Relaxed structures from a DFT study of the etch step (*Si)SiI3 → *SiI + SiI2(g) (SiI2 leaving; once the site has reacted with 2 HI) on Si(100)-(2×1), with one H on each dimer atom

They can include metastable forms, forms that only their symmetry keeps from distorting, and reference structures, such as a clean host or a free molecule. Many lattices were held, and may come from another functional. Learned potentials proposed many of the starting structures, and made any amorphous part.

A slab (25 H, 3 I and 56 Si atoms), relaxed in r2SCAN+rVV10 with the first 32 atoms held:
84
Lattice="10.8715 0 0 0 10.8715 0 0 0 27.5" pbc="T T F"
H 0.806 0.806 6.005
H 6.239 0.804 6
H 1.912 1.912 6.005
H 7.35 1.914 6
H 3.524 3.524 6.005
H 8.957 3.522 6
H 4.63 4.63 6.005
H 10.068 4.632 6
H 0.804 6.239 6
H 6.242 6.242 6.005
H 7.348 7.348 6.005
H 1.914 7.35 6
H 3.522 8.957 6
H 8.959 8.959 6.005
H 4.632 10.068 6
H 10.066 10.066 6.005
Si 0 0 6.928
Si 5.436 0 6.928
Si 2.718 2.718 6.928
Si 8.154 2.718 6.928
Si 0 5.436 6.928
Si 5.436 5.436 6.928
Si 2.718 8.154 6.928
Si 8.154 8.154 6.928
Si 4.077 1.359 8.287
Si 9.513 1.359 8.287
Si 1.359 4.077 8.287
Si 6.795 4.077 8.287
Si 4.077 6.795 8.287
Si 9.513 6.795 8.287
Si 1.359 9.513 8.287
Si 6.795 9.513 8.287
Si 2.727 0.01 9.629
Si 8.125 0.023 9.64
Si 5.444 2.699 9.641
Si 2.686 5.46 9.646
Si 0.026 8.115 9.636
Si 5.423 8.157 9.637
Si 0.003 2.735 9.651
Si 8.186 5.412 9.65
Si 4.058 4.077 10.924
Si 6.778 6.757 10.94
Si 9.508 9.491 10.889
Si 1.379 1.378 10.973
Si 4.075 9.542 11.001
Si 6.779 1.366 11.069
Si 9.563 4.087 11.079
Si 1.369 6.801 11.095
Si 8.148 8.137 12.214
Si 10.855 10.846 12.208
Si 2.773 2.737 12.329
Si 5.387 5.407 12.27
Si 8.156 2.749 12.415
Si 2.72 8.243 12.401
Si 5.403 10.848 12.44
Si 0.023 5.464 12.551
Si 9.479 1.214 13.624
Si 4.16 6.874 13.625
Si 6.732 4.129 13.708
Si 9.403 6.865 13.747
Si 6.837 9.414 13.67
Si 1.268 9.582 13.717
Si 4.013 1.37 13.776
Si 1.294 3.835 13.789
H 3.212 6.089 14.434
Si 0.324 2.049 14.917
Si 7.605 5.932 14.943
Si 5.94 7.66 14.923
Si 10.313 8.683 14.905
Si 8.586 10.352 14.885
Si 2.154 0.485 14.965
Si 5.667 2.493 15.018
H 6.731 1.462 15.205
I 2.595 4.209 16.022
H 10.764 2.456 16.282
H 7.94 5.553 16.34
Si 0.986 6.643 16.311
H 5.602 8.07 16.31
H 8.255 10.74 16.285
H 2.501 0.141 16.369
H 5.293 2.946 16.379
H 10.583 8.467 16.378
I 2.724 7.979 17.573
I 10.412 5.778 18.194

A slab (25 H, 3 I and 56 Si atoms), relaxed in r2SCAN+rVV10 with the first 32 atoms held:
84
Lattice="10.8715 0 0 0 10.8715 0 0 0 27.5" pbc="T T F"
H 0.806 0.806 6.005
H 6.239 0.804 6
H 1.912 1.912 6.005
H 7.35 1.914 6
H 3.524 3.524 6.005
H 8.957 3.522 6
H 4.63 4.63 6.005
H 10.068 4.632 6
H 0.804 6.239 6
H 6.242 6.242 6.005
H 7.348 7.348 6.005
H 1.914 7.35 6
H 3.522 8.957 6
H 8.959 8.959 6.005
H 4.632 10.068 6
H 10.066 10.066 6.005
Si 0 0 6.928
Si 5.436 0 6.928
Si 2.718 2.718 6.928
Si 8.154 2.718 6.928
Si 0 5.436 6.928
Si 5.436 5.436 6.928
Si 2.718 8.154 6.928
Si 8.154 8.154 6.928
Si 4.077 1.359 8.287
Si 9.513 1.359 8.287
Si 1.359 4.077 8.287
Si 6.795 4.077 8.287
Si 4.077 6.795 8.287
Si 9.513 6.795 8.287
Si 1.359 9.513 8.287
Si 6.795 9.513 8.287
Si 8.131 0.02 9.639
Si 5.448 2.69 9.647
Si 10.87 2.732 9.648
Si 8.177 5.414 9.618
Si 2.691 5.457 9.641
Si 0.026 8.119 9.639
Si 5.414 8.171 9.637
Si 2.727 0.017 9.666
Si 4.074 4.088 10.923
Si 6.817 6.791 10.9
Si 9.524 9.51 10.902
Si 1.394 1.434 11.013
Si 9.499 4.062 11.031
Si 6.784 1.345 11.077
Si 1.351 6.775 11.085
Si 4.062 9.511 11.052
Si 5.479 5.408 12.198
Si 8.15 8.166 12.224
Si 0.015 10.857 12.221
Si 8.17 2.706 12.441
Si 2.761 2.847 12.396
Si 10.806 5.423 12.448
Si 2.724 8.146 12.453
Si 5.411 10.848 12.462
Si 4.237 6.756 13.616
Si 9.538 1.21 13.676
Si 6.755 4.124 13.692
Si 9.404 6.851 13.711
Si 6.84 9.415 13.719
Si 1.302 9.57 13.716
Si 4.025 1.411 13.751
Si 1.185 3.969 13.834
H 3.517 5.744 14.415
Si 7.643 5.91 14.945
Si 5.949 7.624 14.945
Si 10.318 8.68 14.858
Si 8.601 10.353 14.936
Si 2.217 0.475 14.951
Si 0.409 2.067 14.958
Si 5.396 2.787 15.064
H 6.282 1.955 15.929
H 4.554 3.646 15.944
I 1.433 5.354 15.957
H 2.624 0.088 16.328
H 10.863 2.426 16.337
H 8.044 5.477 16.31
H 5.496 8.002 16.312
H 10.723 8.264 16.316
H 8.259 10.759 16.325
Si 10.722 8.216 18.147
I 8.225 7.989 18.391
I 0.132 10.702 18.445

A slab (25 H, 1 I and 55 Si atoms), relaxed in r2SCAN+rVV10 with the first 32 atoms held:
81
Lattice="10.8715 0 0 0 10.8715 0 0 0 27.5" pbc="T T F"
H 0.806 0.806 6.005
H 6.239 0.804 6
H 1.912 1.912 6.005
H 7.35 1.914 6
H 3.524 3.524 6.005
H 8.957 3.522 6
H 4.63 4.63 6.005
H 10.068 4.632 6
H 0.804 6.239 6
H 6.242 6.242 6.005
H 7.348 7.348 6.005
H 1.914 7.35 6
H 3.522 8.957 6
H 8.959 8.959 6.005
H 4.632 10.068 6
H 10.066 10.066 6.005
Si 0 0 6.928
Si 5.436 0 6.928
Si 2.718 2.718 6.928
Si 8.154 2.718 6.928
Si 0 5.436 6.928
Si 5.436 5.436 6.928
Si 2.718 8.154 6.928
Si 8.154 8.154 6.928
Si 4.077 1.359 8.287
Si 9.513 1.359 8.287
Si 1.359 4.077 8.287
Si 6.795 4.077 8.287
Si 4.077 6.795 8.287
Si 9.513 6.795 8.287
Si 1.359 9.513 8.287
Si 6.795 9.513 8.287
Si 8.13 0.021 9.637
Si 5.448 2.691 9.646
Si 10.869 2.735 9.649
Si 8.176 5.414 9.618
Si 2.696 5.452 9.643
Si 0.029 8.114 9.635
Si 5.414 8.171 9.638
Si 2.728 0.017 9.664
Si 4.078 4.085 10.933
Si 6.816 6.789 10.9
Si 9.523 9.507 10.889
Si 1.393 1.43 11.008
Si 9.5 4.064 11.032
Si 4.064 9.514 11.049
Si 6.781 1.35 11.074
Si 1.354 6.773 11.083
Si 5.483 5.407 12.21
Si 8.156 8.161 12.214
Si 0.017 10.849 12.204
Si 8.166 2.707 12.44
Si 2.762 2.834 12.399
Si 2.722 8.152 12.447
Si 10.806 5.426 12.451
Si 5.412 10.851 12.461
Si 4.235 6.767 13.614
Si 9.531 1.196 13.653
Si 6.761 4.126 13.709
Si 9.42 6.871 13.709
Si 6.852 9.42 13.702
Si 1.282 9.56 13.705
Si 4.025 1.402 13.767
Si 1.184 3.957 13.827
H 3.513 5.772 14.432
Si 2.196 0.462 14.939
Si 0.392 2.053 14.932
Si 7.655 5.931 14.939
Si 5.958 7.637 14.924
Si 10.353 8.65 14.926
Si 8.629 10.327 14.912
Si 5.4 2.783 15.074
H 6.287 1.948 15.937
H 4.564 3.637 15.961
I 1.481 5.28 15.97
H 2.538 0.08 16.34
H 10.842 2.383 16.32
H 8.046 5.563 16.331
H 5.537 8.015 16.304
H 10.713 8.298 16.329
H 8.271 10.745 16.299
